Within RPBE + Boltzmann transport with electron-phonon scattering, NiCuSb2 (space group P-3m1) (remark: the same calculation in r2SCAN missed its lab check on Hall coefficients for a constant mean free path) is found to have an ordinary weak-field Hall coefficient at 295 K (negative if electron-like) (field along a) of -0.300 ×10⁻¹⁰ m³/C, an ordinary weak-field Hall coefficient at 295 K (negative if electron-like) (field along c) of -0.282 ×10⁻¹⁰ m³/C, an ordinary weak-field Hall coefficient at 295 K (negative if electron-like) (averaged over directions) of -0.294 ×10⁻¹⁰ m³/C and a phonon-limited Hall mobility at 295 K (from the means over directions) of 2.7 cm²/(V s).
Within PBEsol on r²SCAN geometries, 1/2[11̄0](111) slip in aluminum phosphide (AlP) (space group #216) (shuffle-set slip) (remark: not checked against measurements) is found to have a unstable stacking fault energy (relaxed only along the normal) of 1163 mJ/m².
Within DFT-LDA, Hf₀.₅Zr₀.₅O₂ with the monoclinic P21/c structure and dual cation substitution by Mg (3.12%) and W (3.12%) (fully relaxed Hf₁₅Zr₁₅MgWO₆₄ supercell, one special quasi-random structure) (remark: not checked against measurements) is found to have a mean optical permittivity of 5.20.
Within r2SCAN meta-GGA, a N_Ga center in wurtzite gallium nitride (space group #186) (defect charge of +2) (remark: such values missed their lab check, which had only other elements) is found to have an initial-state Ga 2p binding-energy shift from the perfect crystal (mean over 2 atoms 2.8 Å from the defect's centre) of 1.17 eV, an initial-state Ga 2p binding-energy shift from the perfect crystal (mean over 2 atoms 2.9 Å from the defect's centre) of 1.22 eV, an initial-state Ga 2p binding-energy shift from the perfect crystal (mean over 2 atoms 3.2 Å from the defect's centre, the lower in value of 2 sorts there) of 1.06 eV, an initial-state Ga 2p binding-energy shift from the perfect crystal (mean over 2 atoms 3.2 Å from the defect's centre, the higher in value of 2 sorts there) of 1.21 eV and an initial-state Ga 2p binding-energy shift from the perfect crystal (one atom 3.7 Å from the defect's centre) of 1.52 eV.
Within RPBE//r²SCAN+rVV10, the removal of one surface atom as Al(g) on initially bare Al(111), after adsorbing 29.0 H per nm² (0.83 nm² cell) (remark: not checked against measurements; a rebuilt layer, which a real surface needn't reach; an upper bound) is found to have a removal energy (at the easiest site found, with any ligands taken from the surface) of 3.10 eV.
Within harmonic transition-state theory on optB88-vdW//rev-vdW-DF2, the reaction Al(Me-amd)(CH3)2* → Al(CH3)2* + Me-amd* on Ru(0001) (Me-amd: N,N'-dimethylacetamidinate) (remark: the same calculation in rev-vdW-DF2 missed its lab check on barriers) is found to have a log10 of the backward rate constant in s⁻¹ (300 °C, per site at unit coverages) of 9.5 and a log10 of the reaction probability per collision from the gas (300 °C) of 0.0.
Within ωB97X-D3(BJ), the gas-phase reaction Ru(chd)(CO)2 + Si(OH)(OSiH3)3 → RuH(OSi(OSiH3)3)(chd)(CO)2 (second reactant: a molecular model of a lone silanol; surface modeled: silica; chd: 1,3-cyclohexadiene) is found to have a Hirshfeld charge on the Ru in the first reactant of 0.30 e, a H-O distance (reacting bond in the second reactant) of 0.96 Å and a H-O Mayer bond order (reacting bond in the second reactant) of 0.93.
one W atom replacing one Si atom 4.2 Å under the Si-terminated (101̄2) face of TaSi₂ was studied in rev-vdW-DF2 (remark: this method missed its lab check on pure metals), where its substitution energy (W taken from solid W, Si returned to solid Si) equals 2.33 eV.